Computed values

With r²SCAN, we obtain for amorphous Sn–Zn–Mg–O (21.9 at.% Sn, 12.1 at.% Zn, 5.1 at.% Mg and 60.9 at.% O) (remark: a learned potential made the glass) a DC dielectric constant of 14.4.
With r²SCAN, we obtain for amorphous Si–Al–Ti–P–O (12.6 at.% Si, 12.2 at.% Al, 7.7 at.% Ti, 2.4 at.% P and 65 at.% O) (remark: a learned potential made the glass) a DC dielectric constant of 6.79.
With r²SCAN, we obtain for amorphous GeAsSeS (atomic ratio Ge:As:Se:S = 14:31:43:12) (remark: a learned potential made the glass) a DC dielectric constant of 10.0.
Calculations on amorphous Si–Y–Ge–O (20.2 at.% Si, 13.1 at.% Y, 2.1 at.% Ge and 64.5 at.% O) with r²SCAN (remark: a learned potential made the glass) yield a DC dielectric constant of 9.77.
With r²SCAN, we obtain for amorphous In61Si21Ga11W7 oxide (remark: a learned potential made the glass) a DC dielectric constant of 12.9.
Calculations on amorphous AgGeTeSe (atomic ratio Ag:Ge:Te:Se = 6:22:29:43) with r²SCAN (remark: a learned potential made the glass) yield a DC dielectric constant of 15.9.
With r²SCAN, we obtain for amorphous Ta–Hf–Sc–O (12.1 at.% Ta, 11.8 at.% Hf, 8.9 at.% Sc and 67.2 at.% O) (remark: a learned potential made the glass) a DC dielectric constant of 18.7.
Calculations on amorphous Zr–Ta–Ba–O (25.6 at.% Zr, 5.3 at.% Ta, 2.3 at.% Ba and 66.8 at.% O) with r²SCAN (remark: a learned potential made the glass) yield a DC dielectric constant of 22.7.
Calculations on amorphous Pb–Al–La–Te–O (7.1 at.% Pb, 5.6 at.% Al, 5.6 at.% La, 19.2 at.% Te and 62.4 at.% O) with r²SCAN (remark: a learned potential made the glass) yield a DC dielectric constant of 18.5.
With r²SCAN, we obtain for amorphous Hf–Al–La–O–N (18.1 at.% Hf, 9.8 at.% Al, 9.8 at.% La, 55.4 at.% O and 6.8 at.% N) (remark: a learned potential made the glass) a DC dielectric constant of 18.1.
Calculations on amorphous Ge40Te42Se18 with r²SCAN (remark: a learned potential made the glass) yield a DC dielectric constant of 22.7.
Calculations on amorphous Si58Al15B14Sr13 oxynitride with 50% N with r²SCAN (remark: a learned potential made the glass) yield a DC dielectric constant of 8.77.
Calculations on amorphous Al–Si–Ba–O (18.2 at.% Al, 13.5 at.% Si, 7 at.% Ba and 61.3 at.% O) with r²SCAN (remark: a learned potential made the glass) yield a DC dielectric constant of 8.17.
Calculations on amorphous Ti40Zn27Ge18Ta15 oxide with r²SCAN (remark: a learned potential made the glass) yield a DC dielectric constant of 18.3.
Calculations on amorphous SiNO (atomic ratio Si:N:O = 42:50:8, mass density 2.878 g cm⁻³) with r²SCAN (remark: a learned potential made the glass) yield a DC dielectric constant of 8.24.
With r²SCAN, we obtain for amorphous Si88B6Ca6 oxynitride with 68% N (remark: a learned potential made the glass) a DC dielectric constant of 7.42.
With r²SCAN, we obtain for amorphous Si–Zr–O–N (28.4 at.% Si, 8 at.% Zr, 45.2 at.% O and 18.4 at.% N) (remark: a learned potential made the glass) a DC dielectric constant of 8.40.
With r²SCAN, we obtain for amorphous Si–Al–Ti–O (22.1 at.% Si, 6.9 at.% Al, 5.5 at.% Ti and 65.5 at.% O) (remark: a learned potential made the glass) a DC dielectric constant of 5.46.
With r²SCAN, we obtain for amorphous AsS (atomic ratio As:S = 27:73) (remark: a learned potential made the glass) a DC dielectric constant of 7.89.
With r²SCAN, we obtain for amorphous SiCN:H (40 at.% Si, 29 at.% C, 11 at.% N and 20 at.% H, mass density 2.133 g cm⁻³) (remark: a learned potential made the glass) a DC dielectric constant of 8.10.
Calculations on amorphous Sn–W–Zn–O (23.4 at.% Sn, 5.3 at.% W, 4.3 at.% Zn and 67 at.% O) with r²SCAN (remark: a learned potential made the glass) yield a DC dielectric constant of 15.6.
With r²SCAN, we obtain for amorphous In–Hf–Zn–Ga–O (23.6 at.% In, 7.2 at.% Hf, 7.2 at.% Zn, 2 at.% Ga and 60 at.% O) (remark: a learned potential made the glass) a DC dielectric constant of 16.4.
With r²SCAN, we obtain for amorphous In–Mg–Sn–O (33.7 at.% In, 4.9 at.% Mg, 2 at.% Sn and 59.4 at.% O) (remark: a learned potential made the glass) a DC dielectric constant of 15.3.
Calculations on amorphous GeAsSe (atomic ratio Ge:As:Se = 28:21:51) with r²SCAN (remark: a learned potential made the glass) yield a DC dielectric constant of 11.9.